Compound; Symmetry; System; Functional; Remark; Relative total energy (ferromagnetic start = 0) [meV per Mn atom]
LaMnGe; Pmmn; spins up-up-down-down; r2SCAN+SOC; doubtful: it includes the strain energy of another functional's geometry; -179.4